Calculated properties

GGA-PBEsol gives Au2In6Sn in P-3m1 (P3m1 site ordering, fraction of unlike pairs = 17%) a formation energy of -0.15 eV/atom.